Calculated properties

the study of doping limits (r2SCAN+rVV10, against HSE06's band edges) predicts that Ba3AlP3 in Cmce has a p-type doping limit above the valence-band top of -0.08 eV and a n-type doping limit below the conduction-band bottom of -0.39 eV.
r2SCAN+rVV10 predicts that Cs2YbI2Br2 in No. 65 has a formation energy of -1.9 eV/atom.
GGA-PBE predicts that half-Heusler MgAgAs has a density of 5.40 g/cm³, an energy above competing phases of 32 meV/atom, a cohesive energy of 2.65 eV/atom and a states at Fermi level of 0.01 per eV per atom.
VASP (RPBE) gives Ir(111)-supported Ir3Sn at a temperature of 150 °C a lowest exchange energy with the second layer of 1.05 eV, a CO adsorption energy of -1.34 eV, a C-O stretch of atop CO of 2044 cm⁻¹ and a CO coverage of 0.25 ML.
r²SCAN gives Ra2P2O7 in No. 62 a magnetic moment of 0.0 μB/atom.
Our DFT code (PBEsol) gives SiC: 4H-SiC with 2 N and 1 Si added, structure df7b5d an energy from the start of -0.81 eV.
VASP (PBEsol with hybrid band edges) gives AlSb grown in a hydrogen ambient (10^−1 bar, 400 °C, anion share 0.27) with Zn at a doping level of 10^17.5 cm⁻³ and given a post-growth anneal at 400 °C a log10 of the holes per cm³ of 17.43, a log10 of the compensating charge per cm³ of 12.2 and a supersaturation of -0.241 eV.
VASP (PBEsol) predicts that Nb-doped WS2 (10^20.3 cm⁻³) grown at 1100 °C with an anion share of 0.9 (remark: in holes, at the solubility limit) has a log10 of the doping limit per cm³ of 20.97.
r²SCAN gives Li2BeO2 in No. 122 a shear modulus of 82.3 GPa.
GGA-PBE gives ThUGa6 in Fm-3m a magnetic moment of 0.3 μB/atom.
r2SCAN+rVV10 predicts that Cs2CaH2F2 in No. 139 has a calculated band gap of 4.5 eV.
Our DFT code (LDA) gives Tl solute in Cu under −1.5 GPa at T = 250 °C (remark: positive pressure is hydrostatic tension) a solute-vacancy binding energy of 0.492 eV, a solute's relaxation volume of 11.8 Å³, an activation energy of the solute's diffusion of 1.80 eV and a log10 of the solute's D in cm²/s of -19.42.